We ran DFT (PBE) on the (11-20) surface of Ga2AlSb3 in P3m1 (8.8 Å film) and found that its surface energy is 0.47 J/m².

When L12 PtNi₃(1 1 1) (4.2 Å thick film) is calculated with DFT (PBE), the surface energy is 1.75 J/m².

We ran revPBE on a (0 1 0) slab of tantalum(V) oxide (Ta₂O₅) in Cmmm (13.0 Å thick film) (remark: doubtful: it includes the strain energy of another functional's geometry) and found that its surface energy is 0.37 J/m².

We ran DFT (PBEsol) on α-quartz silicon dioxide(0001) (5.5 Å thick film) and found that its surface energy is 2.37 J/m². In the lab, SiO2 (quartz, P3121) shows a mean surface energy of 0.78 J/m² (powder).

We ran PET-OMat-S (machine-learned potential) on orthorhombic dinickel silicide(0 1 0) (5.6 Å thick film) and found that its surface energy is 2.02 J/m².

When MnP-type platinum monogermanide(1 0 0) (8.6 Å thick film) is calculated with DFT (PBE) (remark: doubtful: it includes the strain energy of another functional's geometry), the surface energy is 1.25 J/m².

When the (010) surface of Na2ZnSnO4 in C2/m (6.3 Å film) is calculated with PBEsol+D3 (remark: doubtful: it includes the strain energy of another functional's geometry), the surface energy is 1.70 J/m².

When Zr₂O₂STe(1 0 0) in P2₁ (17.4 Å thick film) is calculated with DFT (PBE) (remark: doubtful: it includes the strain energy of another functional's geometry), the surface energy is 0.73 J/m².

We ran PBE+D3(BJ) on zincblende cadmium telluride(1 1 0) in F4̄3m (11.7 Å thick film) (remark: doubtful: it includes the strain energy of another functional's geometry) and found that its surface energy is 0.37 J/m².

When the (110) surface of rock-salt BaS in Fm-3m (9.1 Å film) is calculated with DFT (PBE), the surface energy is 0.62 J/m².

We ran DFT (PBE) on Hf₂TaC₃(0 0 1) in I4/mmm (6.9 Å thick film) and found that its surface energy is 1.69 J/m².

When KO₃Cl(1 0 0) in Pnma (20.7 Å thick film) is calculated with DFT (PBEsol) (remark: doubtful: it includes the strain energy of another functional's geometry), the surface energy is 0.09 J/m².

When the (010) surface of K2NaAlAs2 in Ibam (22.7 Å film) is calculated with DFT (r2SCAN) (remark: doubtful: it includes the strain energy of another functional's geometry), the surface energy is 0.19 J/m².

When ordered InAs₀.₅Sb₀.₅(112̄0) in P3m1 (4.5 Å thick film) is calculated with DFT (LDA) (remark: doubtful: it includes the strain energy of another functional's geometry), the surface energy is 0.42 J/m².

We ran DFT (r2SCAN) on InAlPSb(112̄0) in R3m (4.2 Å thick film) (remark: doubtful: it includes the strain energy of another functional's geometry) and found that its surface energy is 0.37 J/m².

We ran DFT (PBE) on a (0 1 0) slab of vanadium dioxide (VO₂) in Pnma (5.8 Å thick film) and found that its surface energy is 0.20 J/m².

When Cu₂NiSn(0 1 0) in P2₁/m (6.4 Å thick film) is calculated with SevenNet-0 (machine-learned potential), the surface energy is 0.91 J/m².

When wurtzite boron nitride(101̄0) (8.8 Å thick film) is calculated with DFT (r2SCAN) (remark: doubtful: it includes the strain energy of another functional's geometry), the surface energy is 2.12 J/m².

We ran PET-OMat-S (machine-learned potential) on chalcopyrite zinc tin antimonide(1 1 0) (8.9 Å thick film) and found that its surface energy is 0.43 J/m².

We ran DFT (PBEsol) on the (100) surface of RuNiSi2 in P21 (13.7 Å film) and found that its surface energy is 2.81 J/m².

We ran r2SCAN+SOC on the (001) surface of W2Mo5 in C2/m (10.5 Å film) (remark: doubtful: it includes the strain energy of another functional's geometry) and found that its surface energy is 3.43 J/m².

We ran RPBE on the (10-10) surface of wurtzite InAs in P63mc (15.1 Å film) (remark: doubtful: it includes the strain energy of another functional's geometry) and found that its surface energy is 0.30 J/m². Experiment gives InAs (F-43m) a surface energy of 0.43 J/m² (single crystal, (110) face, indentation).

When a (112̄0) slab of silver aluminium telluride (AgAlTe₂) in R3̄m (6.1 Å thick film) is calculated with PET-OMAD-S (machine-learned potential), the surface energy is 0.58 J/m².

When ordered CdSe₀.₅Te₀.₅(112̄0) in P3m1 (4.5 Å thick film) is calculated with DFT (LDA), the surface energy is 0.36 J/m².

When rocksalt table salt(1 1 0) (9.9 Å thick film) is calculated with WC (remark: doubtful: it includes the strain energy of another functional's geometry), the surface energy is 0.38 J/m². Experimentally, NaCl (Fm-3m) has a surface energy of 0.3 J/m² (experimental).

When ordered In₀.₅Al₀.₅N(112̄0) in P3m1 (9.9 Å thick film) is calculated with PET-MAD-S 1.6 (machine-learned potential), the surface energy is 1.51 J/m².

We ran EAM (force field) on Fe₄Ni₃(1 1 0) in C2/m (7.9 Å thick film) and found that its surface energy is 1.81 J/m².

When a (1 1 0) slab of rubidium fluosilicate (Rb₂SiF₆) in Fm3̄m (6.1 Å thick film) is calculated with optB88-vdW (remark: doubtful: it includes the strain energy of another functional's geometry), the surface energy is 0.35 J/m².

When PbSiGe₂(112̄0) in R3m (4.2 Å thick film) is calculated with PET-OMAD-S (machine-learned potential), the surface energy is 0.66 J/m².

We ran RPBE on Li₄Ag₂InBi(112̄0) in R3m (11.6 Å thick film) (remark: doubtful: it includes the strain energy of another functional's geometry) and found that its surface energy is 0.59 J/m².

We ran DFT (PBEsol) on a (0 0 1) slab of zabuyelite (lithium carbonate) (8.4 Å thick film) and found that its surface energy is 0.20 J/m².

When the (100) surface of MgHg4Te5 in I-4m2 (6.9 Å film) is calculated with PET-OMAD-S (machine-learned potential), the surface energy is 0.21 J/m².